1. Sc₃NiRh₂Sn₃ (P6̄2m): r²SCAN R at λ = 450 nm 48 %, R at λ = 550 nm 47 %, R at λ = 633 nm 51 %, R at λ = 650 nm 50 %
2. Ni₂Ge (P2₁/m): r²SCAN R at λ = 450 nm 49 %, R at λ = 550 nm 56 %, R at λ = 633 nm 61 %, R at λ = 650 nm 62 %
3. MgMnB₄ (Cmmm): r²SCAN R at λ = 450 nm 45 %, R at λ = 550 nm 50 %, R at λ = 633 nm 47 %, R at λ = 650 nm 47 %
4. Sr2PtCuN (P4/mmm): r²SCAN R at λ = 450 nm 47 %, R at λ = 550 nm 44 %, R at λ = 633 nm 42 %, R at λ = 650 nm 42 %
5. ZrNi₃ (R3̄m): r²SCAN R at λ = 450 nm 63 %, R at λ = 550 nm 62 %, R at λ = 633 nm 59 %, R at λ = 650 nm 60 %
6. Ca₃PtSn₅ (P6̄2m): r²SCAN R at λ = 450 nm 58 %, R at λ = 550 nm 57 %, R at λ = 633 nm 58 %, R at λ = 650 nm 58 %
7. Y₅Pt₂As (I4/mcm): r²SCAN R at λ = 450 nm 35 %, R at λ = 550 nm 45 %, R at λ = 633 nm 51 %, R at λ = 650 nm 52 %
8. ScGe (Cmcm): r²SCAN R at λ = 450 nm 43 %, R at λ = 550 nm 45 %, R at λ = 633 nm 44 %, R at λ = 650 nm 44 %
9. Zr₄SnSe₈ (R3̄m): r2SCAN+rVV10 R at λ = 450 nm 33 %, R at λ = 550 nm 42 %, R at λ = 633 nm 36 %, R at λ = 650 nm 36 %
10. Ba₂Zn₄In₃Al (P4̄m2): r²SCAN R at λ = 450 nm 57 %, R at λ = 550 nm 55 %, R at λ = 633 nm 55 %, R at λ = 650 nm 54 %
11. Ti3Ni (Cmcm): r²SCAN R at λ = 450 nm 55 %, R at λ = 550 nm 52 %, R at λ = 633 nm 56 %, R at λ = 650 nm 57 %
12. LaCo₂As₂ (I4/mmm): r²SCAN R at λ = 450 nm 43 %, R at λ = 550 nm 42 %, R at λ = 633 nm 44 %, R at λ = 650 nm 45 %
13. SrCaCu₂Si₂ (P3̄m1): r²SCAN R at λ = 450 nm 63 %, R at λ = 550 nm 67 %, R at λ = 633 nm 63 %, R at λ = 650 nm 62 %
14. Ca₂ScPt₇Si₃ (I4̄m2): r²SCAN R at λ = 450 nm 52 %, R at λ = 550 nm 56 %, R at λ = 633 nm 57 %, R at λ = 650 nm 57 %
15. Ba₂Au₃Ga₄Si (P4̄m2): r²SCAN R at λ = 450 nm 52 %, R at λ = 550 nm 57 %, R at λ = 633 nm 60 %, R at λ = 650 nm 60 %
16. Hf₃TaC₄ (Cmmm): r²SCAN R at λ = 450 nm 38 %, R at λ = 550 nm 38 %, R at λ = 633 nm 32 %, R at λ = 650 nm 31 %
17. Ca₃RuGa₃ (C2/m): r²SCAN R at λ = 450 nm 47 %, R at λ = 550 nm 52 %, R at λ = 633 nm 51 %, R at λ = 650 nm 51 %
18. Sr₃Cu₂Si₄ (C2/m): r²SCAN R at λ = 450 nm 33 %, R at λ = 550 nm 38 %, R at λ = 633 nm 39 %, R at λ = 650 nm 39 %
19. Y6Sb2Te3Se (C2/m): r2SCAN+rVV10 R at λ = 450 nm 29 %, R at λ = 550 nm 23 %, R at λ = 633 nm 21 %, R at λ = 650 nm 21 %
20. RhPd₂Zn₅ (I4/mmm): r²SCAN R at λ = 450 nm 40 %, R at λ = 550 nm 57 %, R at λ = 633 nm 63 %, R at λ = 650 nm 64 %
21. Ti₃N₂S (P6₃/mmc): r²SCAN R at λ = 450 nm 57 %, R at λ = 550 nm 73 %, R at λ = 633 nm 77 %, R at λ = 650 nm 78 %
22. YRh₃Si₇ (R3̄c): r²SCAN R at λ = 450 nm 50 %, R at λ = 550 nm 48 %, R at λ = 633 nm 47 %, R at λ = 650 nm 48 %
23. Zr₂Pd₃Cu (P4mm): r²SCAN R at λ = 450 nm 43 %, R at λ = 550 nm 43 %, R at λ = 633 nm 38 %, R at λ = 650 nm 37 %
24. MoFeB₂ (Amm2): r²SCAN R at λ = 450 nm 48 %, R at λ = 550 nm 54 %, R at λ = 633 nm 56 %, R at λ = 650 nm 56 %
25. TiVN₂ (P4/mmm): r²SCAN R at λ = 450 nm 41 %, R at λ = 550 nm 60 %, R at λ = 633 nm 67 %, R at λ = 650 nm 68 %
26. Pd3AuTe8 (C2/m): r2SCAN+rVV10 R at λ = 450 nm 75 %, R at λ = 550 nm 80 %, R at λ = 633 nm 81 %, R at λ = 650 nm 81 %
27. VWIrPt (Pmmm): r²SCAN R at λ = 450 nm 59 %, R at λ = 550 nm 61 %, R at λ = 633 nm 60 %, R at λ = 650 nm 60 %
28. Ti4W2Ge5 (Ibam): r²SCAN R at λ = 450 nm 47 %, R at λ = 550 nm 49 %, R at λ = 633 nm 52 %, R at λ = 650 nm 52 %
29. Y3IrPdAl2Sn2 (Amm2): r²SCAN R at λ = 450 nm 44 %, R at λ = 550 nm 48 %, R at λ = 633 nm 46 %, R at λ = 650 nm 46 %
30. Ag₂AuZn₆ (C2/m): r²SCAN R at λ = 450 nm 67 %, R at λ = 550 nm 75 %, R at λ = 633 nm 83 %, R at λ = 650 nm 84 %
31. BaMg₄Pd₂ (P4₂/mnm): r²SCAN R at λ = 450 nm 59 %, R at λ = 550 nm 63 %, R at λ = 633 nm 66 %, R at λ = 650 nm 67 %
32. Sc₃Sb₂Se (Immm): r²SCAN R at λ = 450 nm 40 %, R at λ = 550 nm 39 %, R at λ = 633 nm 38 %, R at λ = 650 nm 38 %